We ran DFT-PBEsol on ruthenium segregated at the Cu(001)∥TiN(001) coincidence interface (one solute atom per 0.83 nm², matched at 13:9 surface cells, rotated by 33.7°, TiN strained by 1.5% and 1.5%) (remark: the same calculation in r2SCAN missed its lab check; an idealized interface, with no sites tried inside the TiN) and found that its effect of solute on work of separation, per solute atom, Rice-Wang (positive = cohesion-enhancing, negative = embrittling), TiN-side fracture surface carrying the solute is 3.12 eV. We ran r2SCAN+rVV10//rev-vdW-DF2 on Cu(cyclo[CH2CH2CHCHCH2CHCHCH])(hfac) adsorbed on Cu(111) (hfac: hexafluoroacetylacetonate) (remark: the same calculation in rev-vdW-DF2 missed its lab check; some starts fell apart, so it may be short-lived) and found that its formation energy (reference states: Cu(s), CH4(g), H2O(g), HF(g), H2(g)) is 18.78 eV. We ran DD-RSH-CAM on a N_i center in YAG (Y3Al5O12) (remark: a lower state may be missing; the host's gap may be too wide; this method missed its lab check) and found that its trap level E_t − E_v (2+/3+) is 2.84 eV, its trap depth E_c − E_t (2+/3+) is 5.25 eV, its trap level E_t − E_v (-/0) is 4.70 eV, its trap depth E_c − E_t (-/0) is 3.39 eV, its trap level E_t − E_v (3-/-) is 5.95 eV and its trap depth E_c − E_t (3-/-) is 2.14 eV. When the dissociation of adsorbed CH3CH2CH2CH into adsorbed CH3CH2CH2C and adsorbed H on the Si-terminated (021) surface of C49-TiSi2 (indexed with a < c < b) is calculated with harmonic transition-state theory on optB88-vdW//rev-vdW-DF2 (remark: the same calculation in rev-vdW-DF2 missed its lab check on barriers), the log10(k_f/s⁻¹) at 200 °C is 6.6, the log10(k_f/s⁻¹) at 300 °C is 7.7, the log10(k_f/s⁻¹) at 400 °C is 8.5 and the 300 °C reverse rate constant per site at unit coverages, log10(k/s⁻¹) is 4.3.